crystal & space group & case & method & remark & result \\
\hline
Hf1 O4 Si1 & Fmmm & -2.4% axial strain in the [010] direction & HSE06@PBE & - & calculated minimum direct energy gap 5.978 eV \\
Hf2 N4 V1 Zr1 & Cmmm & - & DFT (PBEsol) & - & cell volume per atom 10.9 A^3/atom \\
Co1 Pd1 & R$\bar{3}$m & +0.75% (10$\bar{1}$0) biaxial strain & DFT (PBEsol) & - & lattice parameter a 2.639 Å; c-axis lattice parameter 12.77 Å; ρ 10.62 g/cm3; nearest-neighbor distance averaged over all atoms 2.621 Å; minimum first-shell distance around Co 2.621 Å; largest Co–ligand distance in the first coordination shell 2.667 Å \\
Ba2TiRuO6 & P4/mmm & on the lattice of Sr2TiRuO6 & DFT-LDA & - & electronic density of states near the Fermi level (within about 0.2 eV) 0.356 states/eV per atom \\
hexagonal close-packed Al & - & +1% (0001) biaxial strain & DFT (PBE) & without LO-TO splitting & ω$_{max}$(Γ) 306 cm-1 \\
Fe1 Ni1 & Pmmn & -2% (001) biaxial strain & PET-OMat-S (machine-learned potential) & - & strain energy per atom 8.836 meV per atom; direction-averaged in-plane stress σ$_{ip}$ (positive for tension) -6.395 GPa \\
Al1 As5 Ga1 In3 & Cm & -0.5% axial strain in the [010] direction & DFT (PBEsol) & - & largest Al–ligand distance in the first coordination shell 2.479 Å; mean lateral strain ε$_{lat}$ 0.134 % \\
ordered W$_{0.25}$Mo$_{0.75}$S$_{2}$ & Imm2 & - & PBE+D3(BJ) & - & formation energy per atom -1.01 eV/atom \\
Fe2 In1 O4 & R$\bar{3}$m & -3% (0001) biaxial strain & DFT (PBEsol) & - & magnetization M 1.26 μB per atom \\
Mo1 S2 Se2 W1 & P$\bar{6}$m2 & +0.5% axial strain in the [1$\bar{1}$00] direction & PET-OMat-S+D3(BJ) (machine-learned potential) & - & strain energy per atom 0.272 meV per atom; applied uniaxial stress (σ > 0 for tension) 0.932 GPa \\
Al1 C2 Si1 Ti4 & Pm & - & DFT (PBEsol) & - & lattice parameter a 4.723 Å; unit-cell parameter b 3.005 Å; c-axis lattice parameter 7.434 Å; ρ 4.291 g/cm3; nearest-neighbor distance averaged over all atoms 2.163 Å; interaxial angle β in the conventional cell 97.02 ° \\
S3 Se2 Te2 Zn7 & Imm2 & - & DFT (PBE) & - & ρ 4.871 g/cm3; nearest-neighbor distance averaged over all atoms 2.431 Å; lattice parameter a 4.060 Å; unit-cell parameter b 28.47 Å; c-axis lattice parameter 5.703 Å; mean bond length between the Zn site and its 4 nearest neighbours 2.487 Å \\